Crystal & System & Theory & Remark & Result \\
\hline
Si–N scission reaction between F⁻ and a water-solvated silicon nitride cluster (Si(OH)3-NH2) & associative pathway, 4 additional explicit waters, etchant concentration 1 mol/L & ωB97M-V/C-PCM//B3LYP-D4 & this method missed its lab check & relative Gibbs energy of intermediate 3 (adduct, 25 °C, separated reactants = 0) 9.2 kJ/mol; Gibbs free energy change at 25 °C on going from the separated reactants to transition state 4 (breaking of the Si-N bond) 12.7 kJ/mol; ΔG(separated reactants → product complex) at 25 °C -32.0 kJ/mol \\
aqueous Si-O scission with the HF/H3O⁺ pair as the etchant (Si(OH)3-OSi(OH)3 cluster for SiO2) & extra explicit H2O: 3, etchant: 1 mol/L, preassociated, mechanism: associative & LC-ωPBE-D3(BJ)/SMD//B3LYP-D4 & this method missed its lab check & relative Gibbs energy of intermediate 3 (adduct, 25 °C, separated reactants = 0) 43.3 kJ/mol; ΔG(separated reactants → product complex) at 25 °C 16.8 kJ/mol \\
aqueous cleavage of the Si-N bond of Si(NH2)3-NHSiH3 (a cluster model of silicon nitride) by acetic acid & associative pathway, 3 additional explicit waters, etchant concentration 1 mol/L & r2SCAN-D4/SMD//B3LYP-D4 & this method missed its lab check & relative Gibbs energy of intermediate 3 (adduct, 25 °C, separated reactants = 0) -21.9 kJ/mol; Gibbs free energy change from the separated reactants to the fourth intermediate (an adduct) at 25 °C 19.9 kJ/mol; free-energy difference at 25 °C (fifth intermediate, an adduct, minus separated reactants) 7.1 kJ/mol; TS6 Gibbs energy vs. free reactants (Si-N bond rupture, 25 °C) 16.7 kJ/mol; ΔG(separated reactants → product complex) at 25 °C -51.1 kJ/mol \\
aqueous cleavage of the Al-O bond of Al(OH)2(H2O)-OSi(OH)3 (a cluster model of a silicate of Al) by oxalic acid & explicit solvation by 3 further H2O, 1 mol dm⁻³ etchant, mechanism in which the metal first coordinates the new ligand & ωB97M-V/SMD//B3LYP-D4 & this method missed its lab check; includes the metal's uptake of water; the metal may hold too few waters; forms with a further bridge, which can be much lower, were left out & G_rel of intermediate 3 (bond intact, new non-H2O ligand on metal, zero at separated reactants, 25 °C) -57.0 kJ/mol; Gibbs free energy change at 25 °C on going from the separated reactants to transition state 4 (breaking of the Al-O bond) -37.6 kJ/mol; ΔG(separated reactants → product complex) at 25 °C -45.4 kJ/mol \\
the aqueous cleavage of the Si-N bond of Si(NH2)3-N(CH3)SiH3 (a cluster model of SiCN) by H3PO4 & 3 further explicit waters, etchant at 1 mol/L, associative path & LC-ωPBE-D3(BJ)/SMD//B3LYP-D4 & this method missed its lab check & relative Gibbs energy of intermediate 3 (adduct, 25 °C, separated reactants = 0) -63.2 kJ/mol; Gibbs free energy change at 25 °C on going from the separated reactants to transition state 4 (breaking of the Si-N bond) -36.7 kJ/mol; ΔG(separated reactants → product complex) at 25 °C -60.5 kJ/mol \\
aqueous cleavage of the Si-N bond of Si(OH)3-NHSiH3 (a cluster model of silicon nitride) by HO2⁻ (keeping its O-O bond) & associative pathway, 3 additional explicit waters, etchant concentration 1 mol/L & LC-ωPBE-D3(BJ)/SMD//B3LYP-D4 & this method missed its lab check & relative Gibbs energy of intermediate 3 (adduct, 25 °C, separated reactants = 0) 21.1 kJ/mol; ΔG(separated reactants → product complex) at 25 °C -20.2 kJ/mol \\
aqueous Si-O scission with the HF/H3O⁺ pair as the etchant (SiF3-OSi(OH)3 cluster for SiO2) & extra explicit H2O: 3, etchant: 1 mol/L, preassociated, mechanism: associative & LC-ωPBE-D3(BJ)/SMD//B3LYP-D4 & this method missed its lab check & relative Gibbs energy of intermediate 3 (adduct, 25 °C, separated reactants = 0) 22.3 kJ/mol; Gibbs free energy change at 25 °C on going from the separated reactants to transition state 4 (breaking of the Si-O bond) 44.0 kJ/mol; ΔG(separated reactants → product complex) at 25 °C 28.3 kJ/mol \\
aqueous cleavage of the Si-N bond of Si(NH2)3-N(SiH3)2 (a cluster model of silicon nitride) by NH2OH (by its O) & associative pathway, 3 additional explicit waters, etchant concentration 1 mol/L & LC-ωPBE-D3(BJ)/SMD//B3LYP-D4 & this method missed its lab check & relative Gibbs energy of intermediate 3 (adduct, 25 °C, separated reactants = 0) -6.7 kJ/mol; Gibbs free energy change at 25 °C on going from the separated reactants to transition state 4 (breaking of the Si-N bond) 67.2 kJ/mol; ΔG(separated reactants → product complex) at 25 °C -24.9 kJ/mol \\
the aqueous cleavage of the Si-N bond of Si(NHSiH3)2F-NHSiH3 (a cluster model of silicon nitride) by NH3 & 3 further explicit waters, etchant at 1 mol/L, associative path & ωB97M-V/SMD//B3LYP-D4 & this method missed its lab check & relative Gibbs energy of intermediate 3 (adduct, 25 °C, separated reactants = 0) 52.1 kJ/mol; Gibbs free energy change at 25 °C on going from the separated reactants to transition state 4 (breaking of the Si-N bond) 63.9 kJ/mol; ΔG(separated reactants → product complex) at 25 °C 1.7 kJ/mol \\
F⁻-assisted hydrolysis of the Si–N bond in the silicon nitride cluster model Si(NH2)2F-NHSiH3 in aqueous solution & associative pathway, 3 additional explicit waters, etchant concentration 1 mol/L & ωB97M-V/SMD//B3LYP-D4 & this method missed its lab check & relative Gibbs energy of intermediate 3 (adduct, 25 °C, separated reactants = 0) 36.9 kJ/mol; Gibbs free energy change at 25 °C on going from the separated reactants to transition state 4 (breaking of the Si-N bond) 41.1 kJ/mol; ΔG(separated reactants → product complex) at 25 °C -38.3 kJ/mol \\
F⁻-induced Si–O bond scission in the SiO2 model cluster Si(OSiH3)2F-OSiH3 in water & associative pathway, 3 additional explicit waters, etchant concentration 1 mol/L & DLPNO-CCSD(T)/CBS//B3LYP-D4 plus ωB97M-V/SMD solvation & this method missed its lab check & relative Gibbs energy of intermediate 3 (adduct, 25 °C, separated reactants = 0) 70.3 kJ/mol; Gibbs free energy change at 25 °C on going from the separated reactants to transition state 4 (breaking of the Si-O bond) 72.2 kJ/mol; ΔG(separated reactants → product complex) at 25 °C 24.0 kJ/mol \\
aqueous cleavage of the Si-N bond of SiF2-NH in the ring SiF2NH(SiH2NH)2 (a cluster model of silicon nitride) by water & associative route in pure H₂O, 3 explicit waters in addition to the reactants & r2SCAN-D4/SMD//B3LYP-D4 & this method missed its lab check & relative Gibbs energy of intermediate 3 (adduct, 25 °C, separated reactants = 0) -0.6 kJ/mol; Gibbs free energy change at 25 °C on going from the separated reactants to transition state 4 (breaking of the Si-N bond) 3.5 kJ/mol; ΔG(separated reactants → product complex) at 25 °C -46.4 kJ/mol \\
Si-N bond scission by aqueous HF in Si(NH2)2F-NHSiH3 (a model cluster for Si3N4) & associative pathway, 3 additional explicit waters, etchant concentration 1 mol/L & ωB97M-V/SMD//B3LYP-D4 & this method missed its lab check & relative Gibbs energy of intermediate 3 (adduct, 25 °C, separated reactants = 0) -85.3 kJ/mol; Gibbs free energy change from the separated reactants to the fourth intermediate (an adduct) at 25 °C -36.3 kJ/mol; G_rel (TS5, H transfer, 25 °C, zero at separated reactants) -32.0 kJ/mol; free-energy difference at 25 °C (fifth intermediate, an adduct, minus separated reactants) -50.0 kJ/mol; TS6 Gibbs energy vs. free reactants (Si-N bond rupture, 25 °C) -33.5 kJ/mol; ΔG(separated reactants → product complex) at 25 °C -110.7 kJ/mol \\
reaction of the HF2⁻ anion with GeF3–SnH3 (model compound for GeSn) that cleaves the Ge–Sn linkage in water & associative pathway, 3 additional explicit waters, etchant concentration 1 mol/L & ωB97M-V/C-PCM//B3LYP-D4 & this method missed its lab check & relative Gibbs energy of IM3 at 25 °C (bond broken, new group bound to the center, separated reactants = 0) 93.7 kJ/mol; ΔG‡ of TS4 (H transfer) measured from the separated reactants at 25 °C 92.9 kJ/mol; ΔG(separated reactants → product complex) at 25 °C -38.1 kJ/mol \\
F⁻-induced Si–N scission of Si(OSiH3)2(NH2)-NHSiH3 (SiON cluster model) in water & associative pathway, 3 additional explicit waters, etchant concentration 1 mol/L & ωB97M-V/SMD//B3LYP-D4 & this method missed its lab check & relative Gibbs energy of intermediate 3 (adduct, 25 °C, separated reactants = 0) 23.3 kJ/mol; Gibbs free energy change from the separated reactants to the fourth intermediate (an adduct) at 25 °C 47.8 kJ/mol; free-energy difference at 25 °C (fifth intermediate, an adduct, minus separated reactants) 58.0 kJ/mol; TS6 Gibbs energy vs. free reactants (Si-N bond rupture, 25 °C) 58.4 kJ/mol; ΔG(separated reactants → product complex) at 25 °C 6.7 kJ/mol \\
aqueous cleavage of the Si-O bond of SiF3-OSiH3 (a cluster model of SiO2) by water (helped by NH4⁺) & associative pathway, 3 additional explicit waters, etchant concentration 1 mol/L & ωB97M-V/SMD//B3LYP-D4 & this method missed its lab check & relative Gibbs energy of intermediate 3 (adduct, 25 °C, separated reactants = 0) 35.2 kJ/mol; Gibbs free energy change at 25 °C on going from the separated reactants to transition state 4 (breaking of the Si-O bond) 41.2 kJ/mol; ΔG(separated reactants → product complex) at 25 °C 33.8 kJ/mol \\